1. cubic K2SnCl6(110)/tetragonal BaTiO3(110) heterointerface: r2SCAN+rVV10 with HSE06 band edges VBO (K2SnCl6 − BaTiO3) -1.70 eV, CBO (K2SnCl6 − BaTiO3) -1.29 eV
2. α-Mg3Sb2(0001)/hexagonal Al5C3N(0001) heterointerface: r2SCAN+rVV10 with HSE06 band edges VBO (Mg3Sb2 − Al5C3N) 1.56 eV, CBO (Mg3Sb2 − Al5C3N) -0.227 eV
3. cubic LiBr(110)/monoclinic HfO2(10-1) heterointerface, fit 2: r2SCAN+rVV10 with HSE06 band edges VBO (LiBr − HfO2) 0.982 eV, CBO (LiBr − HfO2) 1.45 eV
4. orthorhombic ScAlN2(010) [wurtzite (10-10)]/rhombohedral CaCO3(10-14) heterointerface, fit 2: r2SCAN+rVV10 with HSE06 band edges VBO (ScAlN2 − CaCO3) 1.85 eV, CBO (ScAlN2 − CaCO3) -1.07 eV
5. Fd-3m Ag2MoO4(111) on P63/mmc MoSe2(0001): r2SCAN+rVV10 with HSE06 band edges VBO (Ag2MoO4 − MoSe2) -0.120 eV, CBO (Ag2MoO4 − MoSe2) 1.97 eV
6. rhombohedral NaHF2(01-12)/ferroelectric orthorhombic HfO2(100) heterointerface: r2SCAN+rVV10 with HSE06 band edges VBO (NaHF2 − HfO2) -3.55 eV, CBO (NaHF2 − HfO2) -0.180 eV
7. monoclinic XeF4(10-2)/hexagonal MoS2(0001) heterointerface: r2SCAN+rVV10 with HSE06 band edges VBO (XeF4 − MoS2) -4.02 eV, CBO (XeF4 − MoS2) -0.818 eV
8. Fm-3m K2SiF6(110) on I-42d CuGaSe2(110): r2SCAN+rVV10 with HSE06 band edges VBO (K2SiF6 − CuGaSe2) -5.46 eV, CBO (K2SiF6 − CuGaSe2) 3.38 eV
9. sillenite Bi12GeO20(110)/orthorhombic YAlO3(100) heterointerface: r2SCAN+rVV10 with HSE06 band edges VBO (Bi12GeO20 − YAlO3) 0.967 eV, CBO (Bi12GeO20 − YAlO3) -3.02 eV
10. Amm2 BaTiO3(100) on P21/c Ba2TiO4(001): r2SCAN+rVV10 with HSE06 band edges VBO (BaTiO3 − Ba2TiO4) -0.107 eV, CBO (BaTiO3 − Ba2TiO4) -2.36 eV
11. tetragonal Ba3In2O6(001)/cubic BaZrO3(100) heterointerface: r2SCAN+rVV10 with HSE06 band edges VBO (Ba3In2O6 − BaZrO3) 0.521 eV, CBO (Ba3In2O6 − BaZrO3) -2.04 eV
12. trigonal BaZnO2(0001)/rhombohedral Sb2Te3(0001) heterointerface: r2SCAN+rVV10 with HSE06 band edges VBO (BaZnO2 − Sb2Te3) -1.67 eV, CBO (BaZnO2 − Sb2Te3) 2.10 eV